According to DFT (r2SCAN), Ga2Ge2O7 (Fd-3m) has a volume of 9.6 Å³ per atom.
According to PET-OMat-S (machine-learned potential), Cd5S4Se (Imm2) has a κ_l,avg (300 K) of 9.330 W/m-K and a mean κ_lat of the monoisotopic crystal at room temperature of 9.572 W/m-K.
According to HISS, Cd3In3P3SeS2 (Cm) has an electron effective mass m* of 0.13 m_e.
At the DFT (LDA) level, BaSrAgZn (R3m, rhombohedral) shows an electronic DOS in a window of about ±0.2 eV centered on the Fermi energy of 0.735 states/eV per atom.
According to DFT (PBEsol), Zr5NbN6 (P-6m2, hexagonal) has a volume of 11.5 Å³ per atom.
At the HSE06+D3(BJ) level, IO2F (Cc, monoclinic) ((010)-plane biaxial strain: +3%) (remark: doubtful: it relaxed to a cell whose proportions differ from the given one's by over 8%; without LO-TO splitting) shows an ω_max(Γ) of 923 cm⁻¹.
At the DFT (r2SCAN) level, Zr3AgZn2 (P4/mmm, tetragonal) ((001)-plane biaxial strain: -1.6%) shows a volume of 18.8 Å³ per atom.
According to PBEsol+DMFT, orthorhombic RuB2 ((010)-plane biaxial strain: -0.5%) has a largest long-lived d-shell local moment in the paramagnetic state of 0.000 μ_B, a largest instantaneous d-shell magnetic moment of 1.502 μ_B and an effective mass enhancement of 1.074.
According to rVV10, ReTe2 (P-6m2, hexagonal) (remark: without LO-TO splitting) has an ω_max(Γ) of 207 cm⁻¹.
At the DFT (PBEsol) level, Pd2Cd5Cu (Cmmm) shows a lowest Γ-point phonon frequency excluding acoustic modes (imaginary reported as negative) of 10.34 cm⁻¹.
At the DFT (r2SCAN) level, B2NP (Pmn21, orthorhombic) shows a m_h* (harmonic average over directions) of 0.349 m_e.
According to DFT (PBEsol), Co6CuRuAl4 (I4mm, tetragonal) has a volume of 11.6 Å³ per atom.
According to DFT (PBEsol), TiSi3C4 (P3m1, trigonal) has a static dielectric constant ε_0 of 15.1.
According to DFT (r2SCAN), Sc2RuIn (P4/mmm) has an electronic DOS in a window of about ±0.2 eV centered on the Fermi energy of 0.316 states/eV per atom, a Fermi velocity averaged over the Fermi surface of 6.280 10⁵ m/s, a directionally averaged bare plasma frequency of 4.342 eV, an ab-plane unscreened plasma frequency of 3.763 eV, an unscreened plasma frequency along c of 5.315 eV and a product of resistivity and electron mean free path, averaged over directions of 17.88 10⁻¹⁶ Ω m².
At the PET-OMat-S+D3(BJ) (machine-learned potential) level, Cs2Li4Br5Cl (I-42m) (at 1.5 GPa) shows a lowest Γ-point phonon frequency excluding acoustic modes (imaginary reported as negative) of 56.97 cm⁻¹.
At the DFT (r2SCAN) level, RuCuP (F-43m, cubic) shows a volume of 13.4 Å³ per atom.